Calculated properties

Compound & Method & Remark & Result \\
\hline
a-Zn-Ge-In-O (cation ratio Zn:Ge:In = 67:25:8) & r2SCAN+rVV10 & a learned potential made the glass & mean Z*_Ge 3.28 e; mean Z*_In 3.18 e; mean Z*_O -1.93 e; mean Z*_Zn 2.12 e \\
amorphous Hf-doped La$_2$O$_3$ (18 cation % Hf) & r2SCAN+rVV10 & a learned potential made the glass & mean Z*_Hf 4.71 e; mean Z*_La 4.09 e; mean Z*_O -2.65 e \\
a-Y-Hf-Zr-O (cation ratio Y:Hf:Zr = 37:33:30) & r2SCAN+rVV10 & a learned potential made the glass & mean Z*_Hf 4.87 e; mean Z*_O -2.50 e; mean Z*_Y 3.87 e; mean Z*_Zr 5.00 e \\
amorphous Zr76Si24 oxynitride with 32% N & r2SCAN+rVV10 & a learned potential made the glass & mean Z*_N -3.00 e; mean Z*_O -2.55 e; mean Z*_Si 3.45 e; mean Z*_Zr 5.00 e \\
amorphous Hf82Ta18 oxide & r2SCAN+rVV10 & a learned potential made the glass & mean Z*_Hf 5.08 e; mean Z*_O -2.50 e; mean Z*_Ta 5.90 e \\
a-Hf-Nb-O (cation ratio Hf:Nb = 56:44) & r2SCAN+rVV10 & a learned potential made the glass & mean Z*_Hf 5.24 e; mean Z*_Nb 5.70 e; mean Z*_O -2.46 e \\
a-Zr-Bi-Ti-O (cation ratio Zr:Bi:Ti = 50:37:13) & r2SCAN+rVV10 & a learned potential made the glass & mean Z*_Bi 4.20 e; mean Z*_O -2.63 e; mean Z*_Ti 4.59 e; mean Z*_Zr 5.25 e \\
a-B-Al-Mg-Si-O (cation ratio B:Al:Mg:Si = 56:18:18:8) & r2SCAN+rVV10 & a learned potential made the glass & mean Z*_Al 2.78 e; mean Z*_B 2.19 e; mean Z*_Mg 2.06 e; mean Z*_O -1.62 e; mean Z*_Si 3.14 e \\
amorphous La-doped SiO$_2$ (10 cation % La) & r2SCAN+rVV10 & a learned potential made the glass; the cells have voids & mean Z*_La 3.68 e; mean Z*_O -1.70 e; mean Z*_Si 3.26 e \\
amorphous germanium-antimony-selenium (29 at.% Ge, 14 at.% Sb and 57 at.% Se) & r2SCAN+rVV10 & a learned potential made the glass & mean Z*_Ge 2.31 e; mean Z*_Sb 2.41 e; mean Z*_Se -1.77 e \\
amorphous gallium-antimony-selenium (24 at.% Ga, 18 at.% Sb and 58 at.% Se) & r2SCAN+rVV10 & a learned potential made the glass & mean Z*_Ga 2.55 e; mean Z*_Sb 2.71 e; mean Z*_Se -1.90 e \\
amorphous Mg-doped SiO$_2$ (5 cation % Mg) & r2SCAN+rVV10 & a learned potential made the glass & mean Z*_Mg 1.98 e; mean Z*_O -1.61 e; mean Z*_Si 3.21 e \\
amorphous silicon-tellurium-selenium (34 at.% Si, 29 at.% Te and 37 at.% Se) & r2SCAN+rVV10 & a learned potential made the glass & mean Z*_Se -1.26 e; mean Z*_Si 2.00 e; mean Z*_Te -0.70 e \\
a-Ti-Nb-Ta-O (cation ratio Ti:Nb:Ta = 63:30:7) & r2SCAN+rVV10 & a learned potential made the glass & mean Z*_Nb 6.47 e; mean Z*_O -2.64 e; mean Z*_Ta 6.79 e; mean Z*_Ti 5.39 e \\
a-Hf-Si-Al-O (cation ratio Hf:Si:Al = 40:37:23) & r2SCAN+rVV10 & a learned potential made the glass & mean Z*_Al 2.90 e; mean Z*_Hf 4.62 e; mean Z*_O -2.01 e; mean Z*_Si 3.42 e \\
amorphous germanium-tellurium-sulfur (46 at.% Ge, 14 at.% Te and 40 at.% S) & r2SCAN+rVV10 & a learned potential made the glass & mean Z*_Ge 2.28 e; mean Z*_S -2.16 e; mean Z*_Te -1.39 e \\
amorphous Si76La18Al6 oxynitride with 59% N & r2SCAN+rVV10 & a learned potential made the glass & mean Z*_Al 2.73 e; mean Z*_La 4.02 e; mean Z*_N -2.42 e; mean Z*_O -2.07 e; mean Z*_Si 3.18 e \\
a-Si$_{27.2}$Al$_{10}$O$_{49.6}$N$_{13.2}$ & r2SCAN+rVV10 & a learned potential made the glass & mean Z*_Al 2.70 e; mean Z*_N -2.07 e; mean Z*_O -1.75 e; mean Z*_Si 3.20 e \\
a-Al$_{13.9}$Si$_{13.2}$Y$_{11.6}$O$_{54.5}$N$_{6.7}$ & r2SCAN+rVV10 & a learned potential made the glass & mean Z*_Al 2.73 e; mean Z*_N -2.23 e; mean Z*_O -1.94 e; mean Z*_Si 3.12 e; mean Z*_Y 3.61 e \\
amorphous germanium-arsenic-tellurium (26 at.% Ge, 30 at.% As and 44 at.% Te) & r2SCAN+rVV10 & a learned potential made the glass & mean Z*_As 0.17 e; mean Z*_Ge 1.95 e; mean Z*_Te -1.25 e \\
amorphous Al61Mg23Sr16 oxynitride with 47% N & r2SCAN+rVV10 & a learned potential made the glass & mean Z*_Al 2.44 e; mean Z*_Mg 1.94 e; mean Z*_N -2.37 e; mean Z*_O -2.07 e; mean Z*_Sr 2.46 e \\
a-Hf$_{22.1}$Zr$_{15.3}$O$_{38.2}$N$_{24.4}$ & r2SCAN+rVV10 & a learned potential made the glass & mean Z*_Hf 4.92 e; mean Z*_N -3.35 e; mean Z*_O -2.72 e; mean Z*_Zr 5.00 e \\
a-Zn-In-Si-Ga-O (cation ratio Zn:In:Si:Ga = 46:26:15:13) & r2SCAN+rVV10 & a learned potential made the glass & mean Z*_Ga 2.83 e; mean Z*_In 3.20 e; mean Z*_O -1.97 e; mean Z*_Si 3.21 e; mean Z*_Zn 2.13 e \\
a-Hf-Al-O (cation ratio Hf:Al = 58:42) & r2SCAN+rVV10 & a learned potential made the glass & mean Z*_Al 3.03 e; mean Z*_Hf 4.84 e; mean Z*_O -2.28 e \\
a-Ba-Si-Zr-La-O (cation ratio Ba:Si:Zr:La = 30:30:22:18) & r2SCAN+rVV10 & a learned potential made the glass & mean Z*_Ba 2.73 e; mean Z*_La 3.97 e; mean Z*_O -2.17 e; mean Z*_Si 3.13 e; mean Z*_Zr 4.57 e \\
a-Al-Si-La-O (cation ratio Al:Si:La = 65:19:16) & r2SCAN+rVV10 & a learned potential made the glass & mean Z*_Al 2.75 e; mean Z*_La 3.93 e; mean Z*_O -1.90 e; mean Z*_Si 3.20 e \\
a-Sn-Ga-Hf-Si-O (cation ratio Sn:Ga:Hf:Si = 62:20:10:8) & r2SCAN+rVV10 & a learned potential made the glass & mean Z*_Ga 3.04 e; mean Z*_Hf 4.88 e; mean Z*_O -2.06 e; mean Z*_Si 3.41 e; mean Z*_Sn 4.09 e \\
a-HZO (Zr:Hf = 83:17) & r2SCAN+rVV10 & a learned potential made the glass & mean Z*_Hf 5.13 e; mean Z*_O -2.57 e; mean Z*_Zr 5.14 e \\
a-Sn-In-W-O (cation ratio Sn:In:W = 55:39:6) & r2SCAN+rVV10 & a learned potential made the glass & mean Z*_In 3.42 e; mean Z*_O -2.09 e; mean Z*_Sn 4.05 e; mean Z*_W 5.44 e \\
a-(Hf$_{0.53}$Ti$_{0.25}$Si$_{0.22}$)O$_2$ & r2SCAN+rVV10 & a learned potential made the glass & mean Z*_Hf 5.01 e; mean Z*_O -2.33 e; mean Z*_Si 3.69 e; mean Z*_Ti 4.67 e \\
a-Ti-Ga-O (cation ratio Ti:Ga = 52:48) & r2SCAN+rVV10 & a learned potential made the glass & mean Z*_Ga 3.28 e; mean Z*_O -2.30 e; mean Z*_Ti 4.77 e \\
a-Si$_{24.3}$Sr$_{9.9}$La$_7$O$_{38.9}$N$_{20}$ & r2SCAN+rVV10 & a learned potential made the glass & mean Z*_La 3.90 e; mean Z*_N -2.34 e; mean Z*_O -2.02 e; mean Z*_Si 3.04 e; mean Z*_Sr 2.50 e \\